[PBEsol with the coupling to phonons] Sc2InC [R-3m, No. 166]: electronic specific heat coefficient γ = 5.84 mJ/(mol K²)
[PBEsol with the coupling to phonons] lutetium tritelluride [Cmcm, No. 63]: electronic specific heat coefficient γ = 2.64 mJ/(mol K²)
[PBEsol with the coupling to phonons] Li2IrGa3 [P-3m1, No. 164]: electronic specific heat coefficient γ = 8.12 mJ/(mol K²)
[PBEsol with the coupling to phonons] YTe3 [Cmcm]: electronic specific heat coefficient γ = 2.69 mJ/(mol K²)
[PBEsol with the coupling to phonons] SrCd2Ge2 [I4/mmm, No. 139]: electronic specific heat coefficient γ = 10.14 mJ/(mol K²)
[PBEsol with the coupling to phonons] CuAl2-type AgIn2: electronic specific heat coefficient γ = 4.30 mJ/(mol K²)
[PBEsol with the coupling to phonons] Ra3Pd2PtCd3 [P-62m, No. 189]: electronic specific heat coefficient γ = 8.55 mJ/(mol K²)
[PBEsol with the coupling to phonons] Pb4As3 [R-3m]: electronic specific heat coefficient γ = 8.75 mJ/(mol K²)